Task: estimate the r2SCAN + T-matrix and Boltzmann transport result for a Sb atom occupying a Si lattice site (Sb_Si) in β-Si3N4 (direction-averaged, defect charge +1, carrier-phonon scattering not included) (remark: this method missed its lab check on dopants that give free carriers; the defect's scattering is probably a little low; may not be converged in the phonon mesh; this method makes the pure crystal's conductivity far too high).
Answer: lattice contribution to the thermal conductivity at 300 K with 1 × 10¹⁷ defects per cm³ 204 W m⁻¹ K⁻¹, lattice thermal conductivity (LTC) with 1 × 10^18 defects/cm^3 at T = 300 K 195 W m⁻¹ K⁻¹, κL at 300 K with 1 × 10¹⁹ defects/cm³ 151 W m⁻¹ K⁻¹ and 300 K lattice thermal conductivity at a defect density of 1E20 cm-3 71.4 W m⁻¹ K⁻¹

Task: estimate the B3LYP-D4/C-PCM result for the splitting of the silicon–fluorine bond of Si(SiH3)3–F (a cluster mimicking silicon etched with a halogen) by solvent water with assistance from HF (explicit solvation by 3 further H2O, 1 mol dm⁻³ etchant, by an associative mechanism) (remark: this method missed its lab check).
Answer: free energy rise between the two structures that determine the ωB97M-V barrier (25 °C) 75.6 kJ mol⁻¹

Q: What does HSE06 on r2SCAN+rVV10 geometries give for antiparallel bilayer PtS2 with AbC AcB stacking (with +4% biaxial strain applied, stacking notation starts at the bottom, capitals mark anions) (remark: not checked against measurements)?
A: The theoretical band gap is 1.62 eV.

Task: estimate the r2SCAN meta-GGA result for a Zn atom (bonded to 4 O; 4.00 Å from the defect) at an O vacancy holding two H (charge 0; as two H on metals; the missing O was bonded to 2 In and 2 Zn; nearest metals Zn at 1.8 Å, In at 2.2 Å, In at 2.4 Å, Zn at 3.0 Å and Ga at 3.4 Å) in amorphous In-Ga-Zn oxide (In:Ga:Zn = 1:1:2) (remark: such values missed their lab check; a learned potential made the glass).
Answer: ⁶⁷Zn quadrupole coupling C_Q (eQV_zz/h) -7.0 MHz and quadrupolar asymmetry parameter ηQ 0.36

Q: What does HSE06 ΔSCF give for an Al atom (bonded to 4 O at 1.74 to 1.82 Å; 2.5 Å from the defect's centre; 0.1 Å into the amorphous Al2O3 from the interface) at interstitial H (charge +1; 1.9 Å into the amorphous SiO2 from the interface) in a stack of Al2O3 on SiO2 (both amorphous) (remark: atoms' shifts narrowly missed their lab check; one small model of the interface; the frozen core made Al's shifts 12% off in test molecules)?
A: The Al 2p core-electron binding energy shift (ΔCEBE), zeroed at the interior average of the amorphous Al2O3 film without the defect is 1.78 eV.

Q: What does r2SCAN ΔSCF on r2SCAN+rVV10 geometries give for an O atom (bonded to N, and to Ru of the surface) of intact adsorbed N2O on pristine RuAl(110) (θ = 1.00 nm⁻²) (remark: its lab check passed, but had no case like this; at best metastable, as a reacted form is lower)?
A: The O 1s core-level binding energy relative to EF (calibrated against one experimental peak) is 530.21 eV.

Task: estimate the r2SCAN+rVV10 result for the reaction O-H* + (O)2SiH(NMe2)* → (O)3SiH* + HNMe2 (later ligand exchange; following O-H* + SiH(NMe2)3 → O-SiH(NMe2)2* + HNMe2 and then O-H* + O-SiH(NMe2)2* → (O)2SiH(NMe2)* + HNMe2; the grafted Si is bonded to two O of the surface) on a-SiO2 surface, OH coverage 4.1 nm⁻² (1.45 nm² simulation cell) (remark: one patch of a glass that a learned potential made).
Answer: Bader net atomic charge on the reacting O atom, transition state -1.58 e, Bader net atomic charge on the reacting H atom, transition state 0.56 e, Bader net atomic charge on the reacting Si atom, transition state 3.17 e and Bader net atomic charge on the reacting N atom, transition state -1.44 e

Q: What does r2SCAN+rVV10 give for an otherwise bare anatase TiO2(101) slab carrying 0.9 adsorbed HBr per nm² (in-plane supercell area: 1.16 nm2)?
A: The mean Bader charge of added Br bonded to 1 Ti is -0.57 e and the mean Br-Ti bond length for added Br bonded to 1 Ti is 2.480 Å.

Q: What does r2SCAN meta-GGA give for an O atom (bonded to 1 In and 3 Zn; 2.97 Å from the defect) at interstitial H (charge +1; as a hydroxyl; nearest metals Zn at 2.4 Å, Ga at 2.5 Å, Zn at 2.6 Å, Zn at 2.8 Å and Zn at 2.9 Å) in a-InGaZnO (In:Ga:Zn = 1:3:6) (remark: such values missed their lab check; a learned potential made the glass)?
A: The ¹⁷O NMR quadrupolar coupling parameter C_Q is 3.04 MHz and the quadrupolar asymmetry parameter ηQ is 0.11.

Task: estimate the r2SCAN+rVV10 result for polar orthorhombic (Pca21) ZrO2 ((101) film at +3% biaxial strain) (remark: not checked against measurements).
Answer: theoretical band gap 4.28 eV

Q: What does r2SCAN with HSE06 band edges give for interstitial Mo in C [Fd-3m] (remark: a lower state may be missing; not converged with the cell's size)?
A: The 0–0 transition energy for electron capture starting from charge state +1 is 4.36 eV, the E_rel (e⁻ capture at q = +1) is 0.43 eV, the mean phonon energy ħω for electron capture at q = +1 is 108 meV, the lower limit on the Huang–Rhys factor for electron capture by a center of charge +1 is 4.0, the classical activation energy for non-radiative electron capture by a centre of charge +1 is 8.87 eV and the full width at half maximum of the emission band at 300 K for electron capture at charge +1 is 0.52 eV.

Q: What does r2SCAN meta-GGA give for interstitial boron at the commensurate interface between Ru(0001) and silicon-terminated CoSi2(111) (A = 0.86 nm² per solute, coincidence lattice of 7:13 surface meshes, azimuthal rotation 5.2°, Ru strained by 2% and 2%) (remark: this method missed its lab check; an idealized interface, with no sites tried inside the Ru; the conductor would break within itself first)?
A: The free-surface minus interface segregation energy per solute atom (Rice-Wang, negative = embrittling), with the solute on the CoSi2 fracture surface is 0.75 eV and the change in work of separation per unit area, solute on the CoSi2 fracture surface is 0.14 J/m^2.

Q: What does r2SCAN + Boltzmann transport with a constant relaxation time give for Al2CuMg [Cmcm] (r2SCAN structure, axes a < c < b) (remark: this method missed its lab check on Hall coefficients for a constant mean free path)?
A: The ordinary Hall effect (OHE) coefficient in a weak a-axis magnetic field at 295 K (negative for electrons) is 1.25 ×10⁻¹⁰ m³/C, the ordinary RH (B ∥ b, B → 0, 295 K) is 1.92 ×10⁻¹⁰ m³/C, the low-field ordinary Hall coefficient RH at 295 K for B ∥ c is 2.36 ×10⁻¹⁰ m³/C and the ordinary Hall effect (OHE) coefficient averaged over orientations at 295 K (weak field, negative for electrons) is 1.84 ×10⁻¹⁰ m³/C.

Q: What does B2GP-PLYP-D3(BJ)//ωB97X-D3(BJ) give for the gas-phase dissociative ionization e⁻ + SnMe3(NC4H8) → SnMe2(NC4H8)⁺ + CH3 + 2 e⁻ (ligand: pyrrolidino) (remark: not checked against measurements)?
A: The thermodynamic energy threshold E_thr at 0 K is 8.60 eV.

Task: estimate the r2SCAN+rVV10 result for a free-standing (01-11) film of 3 cation layers cut from hexagonal (P-3m1) La2O3 (indices defined for lattice constants 3.9, 3.9, 6.1 Å, nothing adsorbed) (remark: not checked against measurements).
Answer: surface stress along the 3.93 Å cell edge (tensile positive) 2.09 N/m, diagonal component of the surface stress tensor perpendicular to the 3.93 Å lattice vector (tension taken as positive) 1.22 N/m and shear surface stress along the 3.93 Å cell edge (absolute value) 0.00 N/m

Q: What does rev-vdW-DF2 give for the reaction Al(CH3)2(Cp)* → Al(CH3)(Cp)* + CH3* on Al/Rh-terminated RhAl(110) (remark: this method missed its lab check)?
A: The Ea from the adsorbed reactant is 0.15 eV and the saddle-point energy with respect to the gaseous reactant is -2.27 eV.